Computed values

* ZnHg2O3 in Cc: GGA-PBEsol (remark: doubtful) conduction-band effective mass 0.40 m_0